First-principles data

| Compound | System | Theory | Remark | Result |
|---|---|---|---|---|
| a-InGaZnO₄ (cooling rate 270 K/ps) | quenched structure 5, no defects | LAK ΔSCF on r²SCAN geometries | such values missed their lab check; a learned potential made the glass | change in the mean binding-energy difference O 1s less In 3d (relative to crystalline In2O3) 0.06 eV; change in the mean binding-energy difference O 1s less Ga 2p (relative to crystalline β-Ga2O3) -0.36 eV; change in the mean binding-energy difference O 1s less Zn 2p (relative to crystalline ZnO) -0.29 eV |
| amorphous In-Ga-Zn oxide (In:Ga:Zn = 2:1:2) | defect-free, quenched sample 4 | LAK ΔSCF on r²SCAN geometries | such values missed their lab check; a learned potential made the glass | change in the mean binding-energy difference O 1s less In 3d (relative to crystalline In2O3) 0.03 eV; change in the mean binding-energy difference O 1s less Ga 2p (relative to crystalline β-Ga2O3) -0.42 eV; change in the mean binding-energy difference O 1s less Zn 2p (relative to crystalline ZnO) -0.48 eV |
| amorphous InGaZnO_x (In/Ga/Zn molar ratio 3/1/2) | without defects | LAK ΔSCF on r²SCAN geometries | such values missed their lab check; a learned potential made the glass | change in the mean binding-energy difference O 1s less In 3d (relative to crystalline In2O3, highest of 7 quenched samples) 0.12 eV; scatter (1σ) of the change in the mean binding-energy difference O 1s less In 3d (over 7 quenched samples) 0.06 eV; change in the mean binding-energy difference O 1s less Zn 2p (relative to crystalline ZnO, mean over 7 quenched samples) -0.38 eV; change in the mean binding-energy difference O 1s less Zn 2p (relative to crystalline ZnO, lowest of 7 quenched samples) -0.46 eV; change in the mean binding-energy difference O 1s less Zn 2p (relative to crystalline ZnO, highest of 7 quenched samples) -0.25 eV; scatter (1σ) of the change in the mean binding-energy difference O 1s less Zn 2p (over 7 quenched samples) 0.08 eV |
| amorphous ternary oxide containing indium and gallium in a mole ratio of 1 to 5 | quenched structure 1, no defects | r²SCAN ΔSCF | such values missed their lab check; a learned potential made the glass | change in the mean binding-energy difference O 1s less In 3d (relative to crystalline In2O3) 0.27 eV; change in the mean binding-energy difference O 1s less Ga 2p (relative to crystalline β-Ga2O3) -0.11 eV |